Crystal, Symmetry, Case, Method, Remark, Result
InGaAsBi, #25, -, r²SCAN, -, density of states within about 0.4 eV of the Fermi level 0.070 states/eV per atom
Ni3Sn2Bi2, #8, -, r²SCAN, -, density of states within about 0.4 eV of the Fermi level 0.438 states/eV per atom
MnPtTe2, #51, -, r²SCAN, -, density of states within about 0.4 eV of the Fermi level 0.533 states/eV per atom; spin polarisation near the Fermi level -15.61 %; largest spin moment on one atom 3.686 μB
HfZrN2, P-6m2, -, optB88-vdW, -, density of states within about 0.4 eV of the Fermi level 0.251 states/eV per atom
MoRe3, #187, -, PBEsol, -, density of states within about 0.4 eV of the Fermi level 1.004 states/eV per atom
Nb3Au, #223, -, vdW-DF-cx, -, density of states within about 0.4 eV of the Fermi level 1.195 states/eV per atom
MoWN2, P3m1, 2 + 2 superlattice, BLYP, -, density of states within about 0.4 eV of the Fermi level 0.373 states/eV per atom
Be8Cu2MgCd, P-4m2, 1 + 1 superlattice, PW91, doubtful, density of states within about 0.4 eV of the Fermi level 0.189 states/eV per atom
PdRuCo8, #13, 2 + 2 superlattice, r²SCAN, -, density of states within about 0.4 eV of the Fermi level 0.836 states/eV per atom; spin polarisation near the Fermi level -60.20 %; largest spin moment on one atom 2.025 μB
BaAl4, #139, -, PBEsol, -, density of states within about 0.4 eV of the Fermi level 0.290 states/eV per atom
InB2P2As, #119, -, PBEsol, -, density of states within about 0.4 eV of the Fermi level 0.076 states/eV per atom
TaNb3BiAsP2, #25, 1 + 1 superlattice, PBE, -, density of states within about 0.4 eV of the Fermi level 0.385 states/eV per atom
MnFeCoNi, Pmmm, 2 + 2 superlattice, PBEsol, -, density of states within about 0.4 eV of the Fermi level 1.193 states/eV per atom; spin polarisation near the Fermi level -20.08 %; largest spin moment on one atom 2.893 μB
L12 Ni3Ge, #221, -, r2SCAN+rVV10, doubtful, density of states within about 0.4 eV of the Fermi level 0.577 states/eV per atom
BaTaO3, #221, -, r²SCAN, doubtful, density of states within about 0.4 eV of the Fermi level 0.230 states/eV per atom
Fe2Co2NiPd, P3m1, 1 + 1 superlattice, PBEsol, -, density of states within about 0.4 eV of the Fermi level 1.224 states/eV per atom; spin polarisation near the Fermi level -55.26 %; largest spin moment on one atom 2.616 μB
Sr2NbTiO6, #123, -, LDA (VWN), -, density of states within about 0.4 eV of the Fermi level 0.190 states/eV per atom
Ag2CuAuPd2Sn2, #6, 2 + 2 superlattice, PBEsol, -, density of states within about 0.4 eV of the Fermi level 0.360 states/eV per atom
Re2Mo2S2Se5Te, #156, 4 + 4 superlattice, PBE+D3(BJ), -, density of states within about 0.4 eV of the Fermi level 0.432 states/eV per atom
C15 ZrIr2, -, -, r²SCAN, -, density of states within about 0.4 eV of the Fermi level 0.874 states/eV per atom
rutile vanadium(IV) oxide, #136, -, PBEsol, -, density of states within about 0.4 eV of the Fermi level 0.547 states/eV per atom; spin polarisation near the Fermi level 69.13 %; largest spin moment on one atom 1.016 μB
LiInAu2B4C4, #164, 2 + 2 superlattice, r2SCAN+rVV10, -, density of states within about 0.4 eV of the Fermi level 0.270 states/eV per atom
Mn2RhCo, #225, -, RPBE, -, density of states within about 0.4 eV of the Fermi level 0.710 states/eV per atom; spin polarisation near the Fermi level 74.40 %; largest spin moment on one atom 3.185 μB
TiPtSiGe, #6, 1 + 1 superlattice, PBEsol, -, density of states within about 0.4 eV of the Fermi level 0.434 states/eV per atom